First-principles data

HSE06 predicts that HgGa4As4S [No. 82] has a calculated direct gap E_g^dir of 0.89 eV and a calculated band gap including spin-orbit coupling of 0.78 eV. r²SCAN predicts that the (110) surface of KLi3SiO4 [I4/m] has an E_surf of 0.67 J/m2.